SnTiO₄ in Pmmm | DFT (PBEsol) | mass density: 5.658 g/cm^3 | avg. NN distance r_NN: 1.987 Å | length of lattice vector a: 3.072 Å | b: 6.631 Å | lattice parameter c: 6.644 Å | mean nearest-neighbour (NN) distance of tin for a coordination number of 6: 2.038 Å
LiMgN in Pnma, neutral Li vacancy defect, 24-site supercell, all Δμ = 0 relative to the elemental phases | DFT (PBEsol) | formation energy: 2.0 eV